First-principles data

- NiO6SrTe (#149), +3.6% (0001) biaxial strain: DD-RSH-CAM+SOC computed band gap 4.21 eV